A Cl_O center in sillenite-type TiBi₁₂O₂₀ (8c site (0.19, 0.19, 0.19)) was studied in r²SCAN with HSE06 band edges, where its number of unpaired electrons in the +1 charge state equals 0.00, its number of unpaired electrons in the 0 charge state equals 1 and its number of unpaired electrons in the -1 charge state equals 0.00. A Nᵢ center in TaSr₂N₃ (space group C2/c) was studied in r²SCAN with HSE06 band edges, where its number of unpaired electrons in the +2 charge state equals 1.